[PBEsol] Cu2SiTe3 in Cm, no. 8, Cm order: volume = 26 Å^3/atom
[r2SCAN] Ca3RhCu in P21/m, no. 11, -0.8% biaxial strain in the (100) plane (remark: doubtful): DOS within ~0.2 eV of E_F = 0.356 states/eV per atom
[r2SCAN] PbPtO3 in Cmcm, no. 63: volume = 13 Å^3/atom
[r2SCAN] Ca3PSb in Pmmn, no. 59, on the lattice of Sr3PSb: photon energy at which the absorption coefficient reaches 10 μm⁻¹ = 1.862 eV, R(589 nm) = 35.67 %, refractive index at 589 nm = 3.779, Im(ñ) at 589 nm = 0.812, refractive index at 193 nm = 0.957, Im(ñ) at 193 nm = 1.734
[PBEsol] Sc3CuSiS7 in P63, no. 173, +3.38% shear strain between [1-100] and [11-20]: E(ε) − E(0) = 2.709 meV/atom, stress in shear = 1.448 GPa
[rev-vdW-DF2] TiPtSe2Te2 in P3m1, no. 156: formation energy from the elements = -0.6 eV/atom
[r2SCAN] Ag2FeCuP2O8 in P-4, no. 81, -1.5% uniaxial strain along [001]: mean ε_trans = 0.340 %
[SevenNet-0+D3(BJ) (machine-learned potential)] Ca3Sc4O9 in R3, no. 146: incompressibility = 139 GPa